1. Co1 Ni1 Si4 (R$\bar{3}$m), neutral interstitial nickel, 24-atom cell, chemical potentials of the pure elements: SevenNet-l3i5 (machine-learned potential) formation energy 0.42 eV
2. B2 Mo3 (P4/mbm), neutral molybdenum vacancy (6-fold site), in the boron-rich limit, using a cell of 30 atoms: PET-OMat-S (machine-learned potential) formation energy 2.07 eV
3. 4H-ZnS (P6$_{3}$mc), neutral sulfur vacancy (site 2 of 2), in the zinc-rich limit, using a cell of 32 atoms: r2SCAN+D3(BJ)-ATM formation energy 2.25 eV
4. NbTi3O8 (Cmmm), neutral Ti vacancy (site 1 of 2), 24-atom cell, from the pure elements: GGA-PBEsol formation energy 9.84 eV
5. Ge1 Si3 (R3m), neutral silicon vacancy (next to 3 Ge and 1 Si), in the silicon-rich limit, using a cell of 28 atoms: SevenNet-0 (machine-learned potential) formation energy 1.49 eV
6. MoWCo4 (F-43m), neutral Co-on-Mo antisite, 24-atom cell, from the pure elements: GGA-PBEsol formation energy 0.64 eV
7. Ge3 N8 Si3 (Pm), neutral nitrogen vacancy (site 3 of 8), 28-atom cell, chemical potentials of the pure elements: GGA-PBE (remark: doubtful: it includes the strain energy of another functional's geometry) formation energy 2.94 eV
8. YSc2N3 (C2/m), neutral Sc vacancy (site 1 of 3), 24-atom cell, from the pure elements: SevenNet-l3i5 (machine-learned potential) formation energy 9.10 eV
9. Pt1 Si1 Zr1 (Pnma), neutral silicon on the platinum site, 24-atom cell, chemical potentials of the pure elements: PET-MAD-S 1.6 (machine-learned potential) formation energy 1.81 eV
10. BSb, neutral B vacancy in a sheet, 32-atom cell, B-rich: GGA-PBEsol formation energy 0.77 eV
11. C3 Mo1 W2 (P$\bar{6}$m2), neutral molybdenum on the tungsten site, 24-atom cell, chemical potentials of the pure elements: GGA-PBE formation energy 0.01 eV
12. Sn3Si5 (P-43m), neutral Si vacancy (next to 1 Si and 3 Sn), 32-atom cell, Sn-rich: GGA-PBEsol formation energy 2.14 eV
13. Mn2 O7 V2 (C2/m), neutral manganese vacancy, 33-atom cell, chemical potentials of the pure elements: GGA-PBEsol formation energy 1.59 eV
14. Ge4 Si3 Sn1 (Cm), neutral tin vacancy, 32-atom cell, chemical potentials of the pure elements: GGA-PBEsol (remark: doubtful: it includes the strain energy of another functional's geometry) formation energy 2.18 eV
15. GaAl6P7 (Cm), neutral P vacancy (site 3 of 7), 42-atom cell, from the pure elements: PBEsol+D3 (remark: doubtful: it includes the strain energy of another functional's geometry) formation energy 3.98 eV
16. Al1 H1 Se2 (Pnma), neutral hydrogen vacancy, 32-atom cell, chemical potentials of the pure elements: GGA-PBEsol formation energy 0.91 eV
17. rocksalt TaC (Fm$\bar{3}$m), neutral oxygen interstitial, in the tantalum-rich limit, using a cell of 32 atoms: r²SCAN (remark: doubtful) formation energy 2.19 eV
18. CrSBr (Pmmn), neutral Cr vacancy, 36-atom cell, from the pure elements: DFT-LDA (remark: doubtful: it includes the strain energy of another functional's geometry) formation energy 2.75 eV
19. Cu1 Na1 O1 (I4/mmm), neutral copper vacancy, 36-atom cell, chemical potentials of the pure elements: MACE-MPA-0 (machine-learned potential) formation energy 0.69 eV
20. Ge1 Hf4 O16 Si2 Sn1 (P$\bar{4}$m2), neutral tin on the hafnium site (site 3 of 3), 24-atom cell, chemical potentials of the pure elements: GGA-PBE (remark: doubtful) formation energy 6.62 eV
21. CsLaZnTe3 (Cmcm), neutral Cs vacancy, 36-atom cell, from the pure elements: GGA-PBE formation energy 3.03 eV
22. CsAuBr3 perovskite (I4/mmm), neutral Cs vacancy, 30-atom cell, from the pure elements: MACE-MPA-0 (machine-learned potential) formation energy 3.94 eV
23. tetragonal PbTiO$_{3}$ (P4mm), neutral oxygen vacancy (2-fold site), +0.5% biaxial (001) strain, 30-atom supercell, elemental reference states: GGA-PBE formation energy 4.74 eV
24. Al1 Ga1 Mg1 O4 (Imma), neutral hydrogen interstitial, 28-atom cell, chemical potentials of the pure elements: PBE+D3(BJ) (remark: doubtful: it includes the strain energy of another functional's geometry) formation energy 3.26 eV